Calculated properties

Crystal	Space group	System	Functional	Remark	Result
amorphous gallium zinc oxide with an atomic Ga:Zn ratio of 5:1	-	Ga atom (neighbours O at 1.83, 1.93 and 2.05 Å; nearest metal Ga at 3.18 Å; 1.82 Å from the defect) with the most spin in its sphere at an O vacancy (charge +1; the missing O was bonded to 3 Ga; nearest metals Ga at 1.8 Å, Ga at 2.1 Å, Ga at 2.6 Å, Ga at 3.1 Å and Ga at 3.1 Å)	LAK on r²SCAN geometries	not checked against measurements; a learned potential made the glass; the isotropic part lacks core polarization; this form is never the stable one in HSE06	a_iso for ⁶⁹Ga 4417 MHz; ⁶⁹Ga principal hyperfine coupling (smallest in magnitude) 4341 MHz; intermediate-magnitude principal component of the gallium-69 hyperfine interaction 4341 MHz; principal value of A(⁶⁹Ga) with the largest magnitude 4569 MHz
(012) twin interface in NiSi (MnP type)	-	-	r²SCAN	not checked against measurements; the cut leaves faces that lie above the crystal's plain ones	W_sep (work of separation) 2.96 J/m^2
H adatom on Ru(10-15) precovered with 11.8 O atoms per nm²	-	supercell area of 1.35 nm²	rev-vdW-DF2	the search may have missed a lower arrangement of the layer	shortest H-Ru distance (adsorbate H, surface Ru) 1.79 Å
alpha-phase Al2O3 with a clean exposed (0001) plane	-	ordered monolayer of the sulfonic acid C6H6O3S (R-SO3H → RSO3* + H*, R = phenyl, H* on a surface anion)	r²SCAN+rVV10 on rev-vdW-DF2 geometries	this kind of calculation missed its lab check; at one density or more, includes a rearrangement of the surface	packing density with the lowest energy per molecule among 2.56, 3.41 and 5.11 2.56 molecules/nm²
gas-phase reaction Fe(CO)4(NMe3) → Fe(CO)3(NMe3) + CO	-	-	PBE0-D3(BJ)	-	Fe-C bond length to the leaving ligand in the reactant 1.782 Å; total Mayer-Wiberg bond order to the leaving ligand 0.81; relaxed bond stiffness (inverse compliance) of the bond being cleaved 282 N/m; total Bader charge of the departing ligand in the reactant complex -0.26 e; non-ZPE-corrected dissociation energy to fragments in their unrelaxed geometries 222 kJ/mol
the gas-phase dissociation GaMe(NEt2)⁺ → Ga(NEt2) + CH3⁺	-	-	ωB97M-V//ωB97X-D3(BJ)	not checked against measurements	dissociation energy D_0 5.16 eV
aqueous cleavage of the Ge-H bond of GeH(GeH3)2-H (a cluster model of germanium) by HO2⁻ (keeping its O-O bond)	-	3 additional explicit water molecules, 1 M etchant, direct pathway without adduct formation	PBE0-D3(BJ)/SMD//B3LYP-D4	this method missed its lab check	ΔG_RC relative to isolated reactants (T = 25 °C) 17.4 kJ/mol; free energy change at 25 °C from the separate reactants to the transition state for Ge-O bond making, Ge-H bond breaking and H transfer 118.5 kJ/mol; Gibbs free energy change from the separated reactants to the product complex at 25 °C 27.8 kJ/mol
single Mg atom on freestanding monolayer 1H-MoSe2 with one Mo and its six coordinating Se atoms removed	-	at its adsorption site	r²SCAN+rVV10	this method missed its lab check	distance from the sheet's mid-plane 0.00 Å
gaseous PtI4⁻	-	doublet, anion of: platinum tetraiodide	ωB97X-D3(BJ)	-	shortest Pt–I bond length (central atom to ligand) 2.539 Å; maximum centre-to-ligand Pt–I distance 2.586 Å; min ∠I-Pt-I 91 °; largest I–Pt–I bond angle 171 °
5-layer stack of WS2 in AbA BcB CaC BcB AbA stacking	-	stacking listed bottom to top, anions in uppercase	DFT-LDA	not checked against measurements	out-of-plane distance between the interfacial atomic planes of layers 1 and 2 from the bottom 2.937 Å; out-of-plane distance between the interfacial atomic planes of layers 2 and 3 from the bottom 2.942 Å; out-of-plane distance between the interfacial atomic planes of layers 3 and 4 from the bottom 2.942 Å; out-of-plane distance between the interfacial atomic planes of layers 4 and 5 from the bottom 2.937 Å
a-InGaZnO (In:Ga:Zn = 3:1:2)	-	O atom (bonded to 3 In and 1 Zn; 3.27 Å from the defect) at an O vacancy (charge +2; the missing O was bonded to 3 In and 1 Zn; nearest metals Zn at 1.9 Å, In at 2.3 Å, In at 2.4 Å, In at 2.6 Å and In at 3.4 Å)	HSE06 on r²SCAN geometries	such values missed their lab check; a learned potential made the glass; includes a lasting rearrangement of the glass	nuclear quadrupole coupling constant C_Q of ¹⁷O 0.71 MHz
Ir	Fm-3m	free-standing 1.11 nm thick (111) film, 5 atomic layers, with 7.8 O atoms/nm² adsorbed in an ordered layer on the top face	r²SCAN	-	perpendicular offset Δz of O above the highest-lying atom of the film 1.23 Å; d_min(O_ads–Ir) 2.02 Å
OH-covered a-SiO2 with 4.1 OH sites per nm²	-	reaction O-H* + Si2H6 → O-SiH2(SiH3)* + H2 (first ligand exchange), cell area 1.45 nm²	rev-vdW-DF2//r²SCAN+rVV10	not checked against measurements; one patch of a glass that a learned potential made	E_ads before reaction (negative = bound) -0.55 eV; ΔE from infinitely separated reactants to infinitely separated products -1.02 eV; final-state energy with the by-product desorbed, referenced to the isolated reactants (best site found) -1.04 eV; energy change on going from infinitely separated reactants to surface-bound products, before any desorb -1.06 eV; volatile by-product desorption energy 0.05 eV
orthorhombic PtSi	Pnma, #62	unsupported nanowire of diameter 0.74 nm with its axis along [100], made, Pt8Si8 per period, 16 atoms in total	PBEsol on rescaled r²SCAN geometries	not checked against measurements; partly reconstructed from the ideal cut	excess energy with respect to bulk at 0 K 0.845 eV per atom; excess energy per unit nominal surface area at 0 K 1.67 J/m^2
Si-O bond-breaking step in the wet etch of Si(CH3)(OH)2-OSiH3 (low-k organosilicate glass cluster model) by aqueous HF with HCl	-	associative reaction path, 1 M etchant as a preformed complex, 3 added explicit waters	LC-ωPBE-D3(BJ)/SMD//B3LYP-D4	this method missed its lab check; the change with temperature is unreliable	base-10 logarithm of the per-bond Eyring rate in s⁻¹ at 80 °C and a pre-associated etchant concentration of 1 mol L⁻¹ 1.9
the reaction SiClCH3* → SiCH3* + Cl* on Si-terminated Mo3Si(110)	-	-	RPBE//rev-vdW-DF2	-	forward barrier E_a,fwd, referenced to the adsorbed reactant 0.34 eV